Simulation summary

crystal & system & functional & ¹⁴N isotropic hyperfine coupling constant [MHz] & axial part b of the ¹⁴N hyperfine interaction (A∥ = a_iso + 2b) [MHz] & ¹⁴N quadrupole coupling constant e²qQ/h [MHz] & net unpaired spin inside the atomic Voronoi polyhedron [electrons] \\
\hline
β-trisilicon tetranitride & vacancy-Al pair (V_N–Al_Si), charge -1, spin 1/2, on the N site with 3 Si at a mean 1.73 Å, about Cs symmetry, nucleus: N with 3 Si at 1.74 to 1.78 Å, 1.78 Å from the atom with the most spin & DD-PBE0 on HSE06 geometries & 9.82 & 0.82 & -2.44 & 0.015 \\